DFT-LDA gives rutile-type SiO2 (remark: doubtful: it includes the strain energy of another functional's geometry) an energy per atom referenced to the P3221 structure of 1.86 meV atom⁻¹.